Formula & System & Functional & Remark & Result \\
\hline
amorphous In-Ga-Zn-O (In:Ga:Zn = 2:1:3) & O atom (bonded to 1 In, 1 Ga and 2 Zn; 2.88 Å from the defect) at an O vacancy holding one H (charge +1; as H on metal; the missing O was bonded to 2 In and 1 Ga; nearest metals In at 2.1 Å, In at 2.3 Å, Ga at 2.7 Å, Zn at 3.0 Å and Ga at 3.2 Å) & HSE06 on r2SCAN geometries & such values missed their lab check; a learned potential made the glass; includes a lasting rearrangement of the glass; the sign means little, as η is near 1 & ¹⁷O NMR quadrupolar coupling parameter C_Q -3.42 MHz \\
a-InGaO (In:Ga = 1:1) & O atom (bonded to 2 Ga; 2.33 Å from the defect) at an O vacancy with one H 2.5 Å away (charge -1; as H on metal; the missing O was bonded to 3 In; the metals nearest to the vacant site are In at 1.6 Å, In at 1.9 Å, In at 2.2 Å, Ga at 3.2 Å and In at 3.5 Å) & LAK on r2SCAN geometries & such values missed their lab check; a learned potential made the glass; metals trap two of the electrons, and in HSE06 such forms are almost never as stable as charge +1 & ¹⁷O NMR quadrupolar coupling parameter C_Q -5.66 MHz \\
amorphous In-Ga-Zn-O (In:Ga:Zn = 4:1:1) & O atom (neighbours Zn at 1.96 Å (which has 4 O), In at 2.13 Å (5 O), In at 2.16 Å (4 O), In at 2.24 Å (5 O); 2.76 Å from the defect) at an O vacancy holding one H (charge +1; as H on metal; the missing O was bonded to 3 In; nearest metals In at 2.1 Å, In at 2.2 Å, In at 2.2 Å, In at 3.0 Å and In at 3.5 Å) & LAK on r2SCAN geometries & such values missed their lab check; a learned potential made the glass & ¹⁷O NMR quadrupolar coupling parameter C_Q 0.72 MHz; asymmetry parameter η of the electric field gradient tensor 0.39 \\
amorphous In-Ga-Zn-O (In:Ga:Zn = 2:3:1) & O atom (bonded to 1 In, 1 Ga and 2 Zn; 2.95 Å from the defect) at interstitial H (charge +1; as a hydroxyl; nearest metals Ga at 2.5 Å, Zn at 2.6 Å, Zn at 2.8 Å, In at 2.9 Å and In at 2.9 Å) & r²SCAN & such values missed their lab check; a learned potential made the glass & ¹⁷O NMR quadrupolar coupling parameter C_Q -2.18 MHz; asymmetry parameter η of the electric field gradient tensor 0.44 \\
a-InGaO (In:Ga = 2:1) & O atom (bonded to 4 In at 2.20 to 2.23 Å), pristine, quenched model 6 & r2SCAN with semicore states & such values missed their lab check; a learned potential made the glass; the sign means little, as η is near 1 & ¹⁷O NMR quadrupolar coupling parameter C_Q 3.30 MHz \\
a-InZnO (In:Zn = 1:1) & O atom (bonded to 1 In and 2 Zn; to 2 In and 2 Zn without the defect; 2.34 Å from the defect) at interstitial H (charge +1; as a hydroxyl; nearest metals In at 2.6 Å, In at 2.6 Å, In at 2.8 Å, Zn at 2.9 Å and Zn at 3.1 Å) & r²SCAN & such values missed their lab check; a learned potential made the glass & ¹⁷O NMR quadrupolar coupling parameter C_Q 3.77 MHz; asymmetry parameter η of the electric field gradient tensor 0.49 \\
amorphous In-Ga-Zn oxide (In:Ga:Zn = 3:1:1) & O atom (bonded to 4 In; 3.98 Å from the defect) at an O vacancy (charge 0; the missing O was bonded to 2 In and 2 Zn; nearest metals Zn at 1.6 Å, Zn at 1.8 Å, In at 1.8 Å, In at 2.5 Å and Zn at 3.7 Å) & HSE06 on r2SCAN geometries & such values missed their lab check; a learned potential made the glass & ¹⁷O NMR quadrupolar coupling parameter C_Q 2.80 MHz \\
amorphous In-Ga-Zn-O (In:Ga:Zn = 3:2:1) & O atom (bonded to 1 In, 1 Ga and 1 Zn; 2.74 Å from the defect) at an O vacancy with one H 3.5 Å away (charge -1; as H on metal; the missing O was bonded to 1 Ga and 3 Zn; the metals nearest to the vacant site are Zn at 1.5 Å, Ga at 1.7 Å, Zn at 2.0 Å, In at 3.3 Å and Ga at 3.5 Å) & r²SCAN & such values missed their lab check; a learned potential made the glass; metals trap two of the electrons, and in HSE06 such forms are almost never as stable as charge +1 & ¹⁷O NMR quadrupolar coupling parameter C_Q 3.62 MHz; asymmetry parameter η of the electric field gradient tensor 0.51 \\
amorphous In-Ga-Zn oxide (In:Ga:Zn = 1:3:6) & O atom (bonded to 2 Ga and 1 Zn; 2.77 Å from the defect) at interstitial H (charge -1; as a hydroxyl; nearest metals Zn at 2.4 Å, Zn at 2.4 Å, Ga at 2.6 Å, In at 2.7 Å and Ga at 3.0 Å) & r²SCAN & such values missed their lab check; a learned potential made the glass; metals trap two of the electrons, and in HSE06 such forms are almost never as stable as charge +1; includes a lasting rearrangement of the glass & ¹⁷O NMR quadrupolar coupling parameter C_Q 5.39 MHz; asymmetry parameter η of the electric field gradient tensor 0.26 \\
a-InZnO (In:Zn = 1:5) & O atom (bonded to 4 Zn; 3.09 Å from the defect) at interstitial H (charge -1; as H on metal; nearest metals Zn at 1.6 Å, Zn at 1.7 Å, Zn at 2.9 Å, Zn at 3.2 Å and Zn at 3.2 Å) & HSE06 on r2SCAN geometries & such values missed their lab check; a learned potential made the glass; usually not the lowest form at this charge; includes a lasting rearrangement of the glass & ¹⁷O NMR quadrupolar coupling parameter C_Q 2.91 MHz \\
a-InGaO (In:Ga = 1:2) & O atom (bonded to 1 In and 2 Ga; to 3 Ga without the defect; 1.67 Å from the defect) at an O vacancy with two H 3.5 and 4.1 Å away (charge 0; as two H on metals; the missing O was bonded to 1 In and 2 Ga; the metals nearest to the vacant site are Ga at 2.0 Å, In at 2.0 Å, Ga at 2.3 Å, In at 3.0 Å and In at 3.5 Å) & r²SCAN & such values missed their lab check; a learned potential made the glass & ¹⁷O NMR quadrupolar coupling parameter C_Q 6.71 MHz; asymmetry parameter η of the electric field gradient tensor 0.49 \\
amorphous In-Ga-Zn-O (In:Ga:Zn = 2:1:2) & O atom (bonded to 1 In, 1 Ga and 2 Zn; to 1 Ga and 2 Zn without the defect; 2.81 Å from the defect) at interstitial H (charge -1; as H on metal; nearest metals Zn at 1.6 Å, Ga at 2.9 Å, In at 3.0 Å, Zn at 3.0 Å and In at 3.5 Å) & HSE06 on r2SCAN geometries & such values missed their lab check; a learned potential made the glass; usually not the lowest form at this charge & ¹⁷O NMR quadrupolar coupling parameter C_Q -2.58 MHz \\
a-GaZnO (Ga:Zn = 2:1) & O atom (bonded to 2 Ga and 2 Zn; 3.33 Å from the defect) at interstitial H (charge -1; as a hydroxyl; nearest metals Ga at 2.4 Å, Zn at 2.7 Å, Ga at 2.7 Å, Ga at 3.0 Å and Zn at 3.1 Å) & HSE06 on r2SCAN geometries & such values missed their lab check; a learned potential made the glass; metals trap two of the electrons & ¹⁷O NMR quadrupolar coupling parameter C_Q 2.35 MHz \\
amorphous In-Ga-Zn oxide (In:Ga:Zn = 1:1:2) & O atom (bonded to 1 In, 1 Ga and 2 Zn; 3.12 Å from the defect) at an O vacancy holding two H (charge +2; as one H on metal and a hydroxyl; the missing O was bonded to 2 In and 2 Zn; nearest metals Zn at 1.9 Å, In at 2.2 Å, In at 2.5 Å, Zn at 2.6 Å and Ga at 3.3 Å) & LAK on r2SCAN geometries & such values missed their lab check; a learned potential made the glass & ¹⁷O NMR quadrupolar coupling parameter C_Q -2.49 MHz \\
amorphous In-Zn oxide (In:Zn = 1:3) & O atom (bonded to 4 In at 2.11 to 2.24 Å), defect-free, quenched sample 6 & LAK on r2SCAN geometries & such values missed their lab check; a learned potential made the glass & ¹⁷O NMR quadrupolar coupling parameter C_Q 2.07 MHz \\
amorphous In2O3 & O atom (bonded to 4 In at 2.14 to 2.32 Å), defect-free, quenched sample 7 & r2SCAN with semicore states & such values missed their lab check; a learned potential made the glass & ¹⁷O NMR quadrupolar coupling parameter C_Q 2.36 MHz \\
a-GaZnO (Ga:Zn = 1:1) & O atom (bonded to 2 Ga and 1 Zn; 3.25 Å from the defect) at an O vacancy (charge 0; the missing O was bonded to 2 Ga and 1 Zn; nearest metals Ga at 1.4 Å, Zn at 1.8 Å, Ga at 2.0 Å, Zn at 3.1 Å and Zn at 3.2 Å) & r²SCAN & such values missed their lab check; a learned potential made the glass & ¹⁷O NMR quadrupolar coupling parameter C_Q -3.26 MHz; asymmetry parameter η of the electric field gradient tensor 0.83 \\
a-GaZnO (Ga:Zn = 1:5) & O atom (bonded to 4 Zn at 1.93 to 2.22 Å), pristine, quenched model 5 & LAK on r2SCAN geometries & such values missed their lab check; a learned potential made the glass & ¹⁷O NMR quadrupolar coupling parameter C_Q -2.43 MHz \\
a-GaZnO (Ga:Zn = 5:1) & O atom (bonded to 2 Ga and 1 Zn; 2.58 Å from the defect) at an O vacancy holding two H (charge 0; as two H on metals; the missing O was bonded to 3 Ga; nearest metals Ga at 1.7 Å, Ga at 1.9 Å, Ga at 2.1 Å, Zn at 2.9 Å and Ga at 3.0 Å) & LAK on r2SCAN geometries & such values missed their lab check; a learned potential made the glass & ¹⁷O NMR quadrupolar coupling parameter C_Q 4.28 MHz \\
amorphous In-Ga oxide (In:Ga = 1:5) & O atom (bonded to 2 In and 1 Ga; 3.82 Å from the defect) at interstitial H (charge -1; as a hydroxyl; nearest metals Ga at 2.5 Å, In at 2.7 Å, Ga at 2.7 Å, Ga at 2.9 Å and Ga at 2.9 Å) & HSE06 on r2SCAN geometries & such values missed their lab check; a learned potential made the glass; metals trap two of the electrons, and in HSE06 such forms are almost never as stable as charge +1 & ¹⁷O NMR quadrupolar coupling parameter C_Q 5.31 MHz \\
amorphous Ga$_2$O$_3$ (a-Ga$_2$O$_3$) & O atom (of a hydroxyl; neighbours Ga at 1.96 Å (which has 5 O), Ga at 2.05 Å (6 O), Ga at 2.14 Å (5 O); H at 0.992 Å; 0.99 Å from the defect) at interstitial H (charge +1; as a hydroxyl; nearest metals Ga at 2.4 Å, Ga at 2.4 Å, Ga at 2.5 Å, Ga at 2.5 Å and Ga at 2.6 Å) & HSE06 on r2SCAN geometries & such values missed their lab check; a learned potential made the glass & ¹⁷O NMR quadrupolar coupling parameter C_Q -4.21 MHz; asymmetry parameter η of the electric field gradient tensor 0.55 \\
amorphous In-Ga-Zn-O (In:Ga:Zn = 1:4:1) & O atom (bonded to 3 Ga at 1.85 to 1.96 Å), pristine, quenched model 4 & r2SCAN with semicore states & such values missed their lab check; a learned potential made the glass & ¹⁷O NMR quadrupolar coupling parameter C_Q 5.32 MHz \\
amorphous In-Ga-Zn oxide (In:Ga:Zn = 5:1:6) & O atom (bonded to 4 In; 3.17 Å from the defect) at an O vacancy (charge 0; the missing O was bonded to 2 In and 2 Zn; nearest metals In at 1.7 Å, Zn at 1.7 Å, In at 2.4 Å, Zn at 2.7 Å and Zn at 3.1 Å) & HSE06 on r2SCAN geometries & such values missed their lab check; a learned potential made the glass & ¹⁷O NMR quadrupolar coupling parameter C_Q -3.58 MHz \\
amorphous In-Ga-Zn oxide (In:Ga:Zn = 10:1:1) & O atom (bonded to 3 In and 1 Zn at 2.05 to 2.26 Å), defect-free, quenched sample 7 & r2SCAN with semicore states & such values missed their lab check; a learned potential made the glass & ¹⁷O NMR quadrupolar coupling parameter C_Q -1.44 MHz \\
amorphous In-Zn oxide (In:Zn = 2:1) & O atom (bonded to 3 In and 1 Zn; 3.20 Å from the defect) at an O vacancy holding two H (charge 0; as two H on metals; the missing O was bonded to 2 In and 2 Zn; nearest metals Zn at 2.1 Å, In at 2.3 Å, In at 2.5 Å, In at 3.0 Å and Zn at 3.3 Å) & HSE06 on r2SCAN geometries & such values missed their lab check; a learned potential made the glass; includes a lasting rearrangement of the glass & ¹⁷O NMR quadrupolar coupling parameter C_Q 2.93 MHz \\
a-InGaO (In:Ga = 3:1) & O atom (bonded to 4 In; 2.88 Å from the defect) at interstitial H (charge -1; as a hydroxyl; nearest metals In at 2.5 Å, In at 2.5 Å, In at 2.6 Å, In at 2.8 Å and In at 3.2 Å) & LAK on r2SCAN geometries & such values missed their lab check; a learned potential made the glass; metals trap two of the electrons, and in HSE06 such forms are almost never as stable as charge +1; includes a lasting rearrangement of the glass & ¹⁷O NMR quadrupolar coupling parameter C_Q -1.49 MHz \\
amorphous InGaZnO4 & O atom (bonded to 3 In and 1 Zn; 3.13 Å from the defect) at an O vacancy with one H 2.2 Å away (charge -1; as H on metal; the missing O was bonded to 1 In, 1 Ga and 1 Zn; the metals nearest to the vacant site are In at 1.6 Å, Ga at 1.7 Å, Zn at 2.5 Å, Zn at 2.7 Å and Ga at 3.7 Å) & r²SCAN & such values missed their lab check; a learned potential made the glass; metals trap two of the electrons, and in HSE06 such forms are almost never as stable as charge +1; the sign means little, as η is near 1 & ¹⁷O NMR quadrupolar coupling parameter C_Q -2.58 MHz; asymmetry parameter η of the electric field gradient tensor 1 \\
amorphous In-Ga-Zn-O (In:Ga:Zn = 2:1:1) & O atom (bonded to 2 In and 1 Ga at 1.89 to 2.12 Å), pristine, quenched model 8 & r2SCAN with semicore states & such values missed their lab check; a learned potential made the glass & ¹⁷O NMR quadrupolar coupling parameter C_Q 4.87 MHz \\
amorphous In-Zn oxide (In:Zn = 1:2) & O atom (bonded to 2 In and 2 Zn; 3.38 Å from the defect) at an O vacancy (charge +2; the missing O was bonded to 4 Zn; nearest metals Zn at 2.0 Å, Zn at 2.1 Å, Zn at 2.3 Å, Zn at 2.5 Å and Zn at 3.5 Å) & r²SCAN & such values missed their lab check; a learned potential made the glass; includes a lasting rearrangement of the glass & ¹⁷O NMR quadrupolar coupling parameter C_Q -1.97 MHz; asymmetry parameter η of the electric field gradient tensor 0.56 \\